First-principles data

r²SCAN + T-matrix and Boltzmann transport run on beta-Si3N4, As atom occupying a N lattice site, 6h N site, -2 charge state, off-site relaxed As, carrier–phonon scattering neglected, isotropic average (remark: this method missed its lab check on dopants that give free carriers; the defect's scattering is probably a little low; may not be converged in the phonon mesh; rough, as it's largely extrapolated to long waves; this method makes the pure crystal's conductivity far too high) finished: lattice thermal conductivity κL (300 K, 1e21 defects/cm³) = 23.6 W m-1 K-1
r²SCAN ΔSCF run on baddeleyite-type HfO2, complex of Cu at an interstitial site and a Zr atom occupying a Hf lattice site, charge +1, atom: O with 1 Cu at 1.97 Å, 2 Hf at 2.14 to 2.16 Å and 1 Zr at 2.15 Å, 2.0 Å from the defect (remark: such values missed their lab check) finished: O 1s core-level shift relative to the same site in the perfect crystal = 0.59 eV, O 1s XPS chemical shift vs. the mean of all oxygen sites in the defect-free crystal = 0.34 eV, initial-state O 1s binding-energy shift with respect to the corresponding site in the pristine crystal = 0.78 eV, screening contribution to the O 1s binding-energy shift with respect to the corresponding site in the pristine crystal = -0.19 eV
DD-RSH-CAM run on rhombohedral Bi2Se3 (R-3m), Cr at an interstitial site (remark: this charge state isn't settled) finished: distance between Cr and its nearest neighbor Se in the +2 charge state = 2.66 Å
r²SCAN on r²SCAN+rVV10 geometries run on bare Ge(100), with buckled dimers (p(2×2)), Cl atom (bonded to Ge of the surface) of the adsorbed product of the step AlCl3 → AlCl2* + Cl*, coverage 0.78 per nm² (remark: the product may have lower forms) finished: ground-state q_Bader(Cl) = -0.55 e, final-state partial charge on Cl from Bader analysis, including the charge of the core hole = 0.08 e, gain in QTAIM electron population of the adsorbate due to the core hole (exaggerates the charge transfer) = 0.32
PBEsol on r²SCAN geometries run on amorphous SiO2 surface with a free OH density of 1.4 nm⁻², one impact of a neutral 50 eV Ar atom, θ = 75°, impact parameters 1.09 Å to O at 0.7 Å below the top and 0.87 Å to Si at 1.7 Å below the top, T = 0 K, snapshot at maximum force on the projectile (remark: not checked against measurements; one trajectory, not a mean; a learned potential made the glass) finished: relative potential energy (reference: substrate at rest, projectile far from the surface) = 18.41 eV
rev-vdW-DF2 run on AbC/AbC-stacked SnSSe over SnS2 (S, Sn and Se planes from the bottom up), anion positions in capital letters, lowest plane first, strained to remove the lattice mismatch (remark: not checked against measurements; sensitive to the choice of valence shells) finished: van der Waals gap (distance between facing atomic planes) = 2.853 Å
optB88-vdW//rev-vdW-DF2 run on AlH(CH3)2(ads) → Al(CH3)2(ads) + H(ads) on Al3Ta(110) (Al termination, Cl precoverage 8.6 nm⁻²), lateral cell area: 1.4 nm² (remark: the same calculation in rev-vdW-DF2 missed its lab check on clean surfaces' barriers; the surface itself rearranges; the layer rearranges into a lower form than its reference; the layer has a lower arrangement that the search missed; counts from the reactant's rearranged layer; may include a further rebuilding of the surface; the barrier may be too low, as DFT didn't follow the whole path) finished: energy barrier for the surface reaction from the adsorbed initial state = 0.11 eV
LAK with a full core hole on r²SCAN geometries run on amorphous oxide of In and Ga in the atomic ratio 2:1, O atom (neighbours In at 2.08 Å (which has 5 O), In at 2.09 Å (5 O), In at 2.24 Å (6 O); 2.63 Å from the defect) at an O vacancy (charge +2; the missing O was bonded to 2 In and 1 Ga; nearest metals Ga at 2.1 Å, In at 2.3 Å, In at 2.4 Å, In at 3.4 Å and In at 3.6 Å), 1 eV broadening, energies calibrated against the measured ZnO peak (remark: not checked against measurements; a learned potential made the glass) finished: O K-edge XANES peak height (absolute cross section, peak 1 of 4) = 0.89 Mb, O K-edge XAS peak cross-section (peak 2 of 4) = 0.66 Mb, O K-edge XANES peak cross-section (peak 3 of 4) = 0.35 Mb, O K-edge XAS peak cross-section (peak 4 of 4) = 0.38 Mb
HSE06 run on wurtzite ZnO (P63mc), Cu atom occupying a Zn lattice site, total spin moment of 2 μB in the +1 charge state and 1 μB in the 0 charge state (remark: such energies were too low in their lab check) finished: vertical emission energy for radiative electron capture at charge state +1 = 1.64 eV, vertical valence-band-to-defect transition energy, initial charge +1 = 0.91 eV
HSE06 on r²SCAN geometries run on amorphous InGaZnO4 of low density (4.75 g/cm³), O atom (of those within 4 Å) whose 1s level changes most at an O vacancy (charge +2) (remark: such values missed their lab check; a learned potential made the glass; some sites aren't minima in HSE06; some sites include a lasting rearrangement of the glass) finished: ¹⁷O NMR quadrupolar coupling magnitude abs(C_Q), averaged over the 6 sites with 1 O–In and 2 O–Ga bonds each = 5.27 MHz
r²SCAN on r²SCAN+rVV10 geometries run on (0001)-oriented 4H-SiC with all top-layer Si atoms capped 1:1 by H, reacted ClF3 (split into ClF (with no bond to the surface) and 2 × F (on Si)), surface coverage 1.02 nm⁻² (remark: other products may be lower) finished: E_vac(with adsorbate) − E_vac(without adsorbate) = 1.21 eV
r²SCAN (VASP) run on BAs (F-43m), Zr on B's site at the coherent twin boundary on (111), a rotation twin, charge +1, relative to its site in the bulk on the polar fault's lower-energy side (remark: not checked against measurements; uncertain by about 0.005 eV from the potential step across the fault) finished: E_site (hexagonal stacking, 1.1 Å from the fault midplane toward the anion face) = 0.195 eV, E_site at d = 1.7 Å from the fault center (cation-face side, cubic layer) = -0.095 eV, segregation energy E_seg (negative if favorable) in locally cubic stacking, 3.8 Å from the fault center on the anion-face side = 0.088 eV, E_site at d = 4.5 Å from the fault center (cation-face side, cubic layer) = 0.048 eV, segregation energy E_seg (negative if favorable) in locally cubic stacking, 6.6 Å from the fault center on the anion-face side = 0.005 eV
r²SCAN+rVV10 run on pristine Ta(110), surface Ta atom (bonded to 10 Ta, and to 2 O of the adsorbate; 0.1 Å above the adsorbate-free surface's top heavy atom) beside reacted O2 (split into 2 × O (on Ta)), surface coverage 0.81 nm⁻² (remark: other products may be lower) finished: shortest Ta-Ta bond distance = 2.83 Å, length of the longest tantalum–tantalum bond = 3.48 Å, smallest r(Ta–O) to the adsorbed species = 2.02 Å, length of the longest tantalum–oxygen bond to the adsorbed species = 2.07 Å
LAK on r²SCAN geometries run on amorphous In-Zn oxide (In:Zn = 1:2), In atom (bonded to 5 O at 2.09 to 2.13 Å), defect-free, quenched sample 3 (remark: such values missed their lab check, which had only other elements; a learned potential made the glass) finished: QCC C_Q for In-115 = 263 MHz
PBEsol run on orthorhombic Pca2_1 HfO2:Ca (3.12% of cation sites) with compensating vacancies on 1.56% and additional uncompensated vacancies on 3.12% of the O sites, 0 GPa, Hf31CaO61 quasirandom supercell, single configuration (remark: not checked against measurements) finished: bulk modulus K (VRH) = 207 GPa, arithmetic mean of the Voigt and Reuss shear moduli = 102 GPa
r²SCAN+rVV10 run on uncovered (111) face of CoSi2 with a terminal silicon–cobalt–silicon trilayer, Cl atom (bonded to Mo, and to Si of the surface; one of 2 alike) of intact adsorbed MoCl5, surface coverage 0.91 nm⁻² (remark: at best metastable, as a reacted form is lower) finished: length of the Cl–Mo bond = 2.47 Å, distance from adsorbate Cl to the bonded surface Si atom = 2.24 Å, z − z(top heavy atom of the adsorbate-free surface) = 2.2 Å
r²SCAN+rVV10 run on Ir(111) with 0.25 ML of O in fcc hollows, (2×2), band of the C-C stretch of CH3 bonded to C (mixed with the rock of CH3 bonded to C; bend of CH bonded to two C and Ru; one mode per cell) at the reacting site after the step Ru(EtCp)2 → C14H17Ru* + H* (Ru(EtCp)2 dissociates at a C-H bond of an ethyl's CH3), A_cell = 1.0 nm² (remark: not checked against measurements; the product may have lower forms) finished: out-of-plane IR intensity per cell = 0.0 km/mol
r²SCAN on r²SCAN+rVV10 geometries run on pristine Ru(0001), surface Ru atom (bonded to 9 Ru, and to 2 C and Mo of the adsorbate; 0.1 Å above the adsorbate-free surface's top heavy atom) beside intact adsorbed Mo(C6H6)2, surface coverage 0.99 nm⁻² (remark: partly dissociated, with a bond stretched by over 18%; at best metastable, as a reacted form is lower) finished: ground-state q_Bader(Ru) = 0.08 e, final-state partial charge on Ru from Bader analysis, including the charge of the core hole = -0.21 e
rev-vdW-DF2 run on reaction 1/2 [ScCl3]2(g) + 5/2 SiH3CH3(g) → ScSi(s) + 3/2 SiCl2(g) + 5/2 H2(g) + 5/2 CH4(g) (remark: this method missed its lab check, putting depositions too far uphill) finished: electronic contribution to the reaction energy = 2.47 eV, Gibbs free energy of reaction at 200 °C and 1 bar partial pressure of each gas = 0.57 eV, Gibbs free energy of reaction at 300 °C and 1 bar partial pressure of each gas = 0.19 eV, Gibbs free energy of reaction at 400 °C and 1 bar partial pressure of each gas = -0.20 eV
HSE06 on r²SCAN geometries run on amorphous In-Ga-Zn oxide (In:Ga:Zn = 2:1:3), O atom (bonded to 1 In, 1 Ga and 2 Zn; 3.71 Å from the defect) at interstitial H (charge +1; as a hydroxyl; nearest metals Zn at 2.4 Å, Zn at 2.5 Å, In at 2.5 Å, Ga at 2.7 Å and In at 2.7 Å) (remark: such values missed their lab check; a learned potential made the glass; includes a lasting rearrangement of the glass; the sign means little, as η is near 1) finished: ¹⁷O NMR quadrupolar coupling parameter C_Q = -3.42 MHz
RPBE//rev-vdW-DF2 run on COOH adsorbed on Mo(110) precovered with 1.1 PhMe per nm², lateral cell area: 1.75 nm² (remark: the same calculation in rev-vdW-DF2 missed its lab check on clean surfaces) finished: formation energy relative to H2O(g), CH4(g) and H2(g) = 1.57 eV
r²SCAN on HSE06 geometries run on zinc-blende GaAs (F-43m), Ir on Ga's site, charge 0, spin 1, about Cs symmetry, nucleus: As with 1 Ir at 2.40 Å and 3 Ga at 2.45 to 2.49 Å, 2.4 Å from the atom with the most spin, mean of 2 alike (remark: the ground state is unsure; the isotropic part lacks core polarization; in a test radical the isotropic part was over 25% off the all-electron value) finished: ⁷⁵As isotropic hyperfine coupling constant a_iso = 62.5 MHz, b(⁷⁵As) (anisotropic hf term, A∥ = a + 2b) = 15.4 MHz
harmonic transition-state theory on rev-vdW-DF2 run on the reaction Cu(cyclo[CCHCHCHCH])* → Cu* + cyclo[CCHCHCHCH]* on Cu(111) (remark: this method missed its lab check on barriers; an adsorbate's ring lies on the surface, and has nearly left its metal) finished: log10(kf/s⁻¹) at 200 °C = 5.7, log10(kf/s⁻¹) at 300 °C = 6.9, log10(kf/s⁻¹) at 400 °C = 7.8
RPBE//rev-vdW-DF2 run on reaction Ru(acac)2(CO)2* → Ru(CH3C(O)CHC(CH2)O)(acac)(CO)2* + H* on Al/Ru-terminated RuAl(110), acac: acetylacetonate (remark: the reactant is unbound in this method, so this means little) finished: energy barrier for the surface reaction from the adsorbed initial state = 0.11 eV
r²SCAN+rVV10 run on GaMe3 adsorbed on amorphous Ta2O5 with 4.7 OH per nm², adsorbed without dissociation, 0.79/nm² (remark: not checked against measurements; one small patch, and a learned potential made the glass; the surface is metastable, as it has a lower form) finished: Ead (negative values indicate attraction to the surface) = -1.20 eV
r²SCAN on HSE06 geometries run on wurtzite GaN, complex of a Mn atom occupying a Ga lattice site and an As atom occupying a N lattice site, charge -1, spin 5/2, about C3v symmetry, nucleus: Mn with 3 N at 2.05 Å and 1 As at 2.35 Å, part of the defect and with the most spin (remark: transition-metal guests' couplings missed their lab check; the orbital term is left out, and may be large) finished: isotropic part of the manganese-55 hyperfine interaction = -51.7 MHz, ⁵⁵Mn anisotropic hyperfine coupling b (A∥ = a + 2b) = -2.46 MHz
CCSD(T)//ωB97X-D3(BJ) run on the gas-phase dissociative ionization e⁻ + PhCF3 → C7H4F3⁺ (SMILES FC(F)(F)c1[c]cccc1) + H + 2 e⁻, parent molecule: trifluoromethylbenzene finished: thermochemical threshold at 0 K = 13.65 eV
r²SCAN+rVV10 run on clean InP(001)-2×4 with mixed dimers, reaction SbH3(g) → SbH2* + H* (dissociative adsorption; SbH2 goes to the In atom and H to the P atom) at the two atoms of one dimer (bare In and bare P), 2.77 nm² cell finished: change in outward electric dipole moment per cell on forming the activated complex from the unreacted surface = -0.24 e Å, change in the supercell's outward dipole moment upon forming the adsorbed products from the surface before the step = -0.20 e Å
harmonic transition-state theory on rev-vdW-DF2 run on the reaction Si2H6* → SiH3SiH2* + H* on Si-terminated tetragonal MoSi2(112) precovered with 6.5 Br per nm², 1.24 nm² cell (remark: this method missed its lab check on clean surfaces' barriers; the layer has a lower arrangement that the search missed; the surface itself rearranges) finished: common logarithm of the reaction probability per surface collision from the gas phase at 300 °C, layer blocking not included = -9.2
rev-vdW-DF2 run on O in a subsurface interstitial site below the mixed Si–Ti terminated (131) face of C54-phase TiSi2, axes a < b < c, the most weakly bound atom of an adsorbed layer of 9.5 O atoms/nm² (7 per cell), with the others left on the surface, most stable site up to 2.15 Å deep finished: max. host atom displacement (combined effect of all O in the cell) = 1.21 Å, lattice distortion energy of the host per cell, induced by all O atoms together = 2.91 eV
HSE06 run on wurtzite AlN (P63mc), complex of a Hf atom occupying an Al lattice site and a C atom occupying a N lattice site, charge +1, spin 1/2, about C3v symmetry, nucleus: Al with 4 N at 1.88 to 1.95 Å, 7.05 Å from the atom with the most spin finished: quadrupole coupling constant CQ(²⁷Al) = 5.10 MHz, electric field gradient asymmetry parameter = 0.00, site spin magnetisation (Voronoi-cell integration) = 0.001 electrons, atomic p spin population ρp (PAW sphere) = 0.001 electrons
BEEF-vdW on rev-vdW-DF2 geometries run on bare tetragonal SrTiO3(001), TiO2-ended, ordered monolayer of the amine C12H27N (R-NH2 → RNH2*, R = dodecyl), Γ = 4.95 molecules nm⁻², 3/cell (remark: this kind of calculation missed its lab check; such changes were mostly too negative) finished: coating-induced vacuum level shift without band bending = -2.88 eV